DFT results

V2H (divanadium hydride) (C222)
functional: SOGGA
formation energy: -0.21 eV per atom

intermetallic V5Cr (P4/mmm)
functional: PBEsol+SOC
density of states within about 0.2 eV of the Fermi level: 1.516 states/eV per atom